DFT results

Compound, Case, Functional, Wiberg bond order from Pt to the ligand's O, Lowest Wiberg bond order from Pt to hydroxide, Highest Wiberg bond order from Pt to hydroxide, Wiberg bond order from Pt to water
[Pt(NO3)(OH)3(H2O)2](aq), "octahedral, singlet, ligand bound by 1 O; ligand, in any protonation state: nitrate", ωB97M-V/SMD//B3LYP-D4 with no outer waters, 0.30, 0.59, 0.62, 0.27